Simulation summary

[PBE+SOC] NiTa2S4 (nickel tantalum sulfide), sheet, in the unit cell of LiTa2S4: density of states within about 0.2 eV of the Fermi level = 0.528 states/eV per atom
[LAK] CdZn2PAs (P4mm), in the unit cell of PbZn2PAs: density of states within about 0.2 eV of the Fermi level = 0.190 states/eV per atom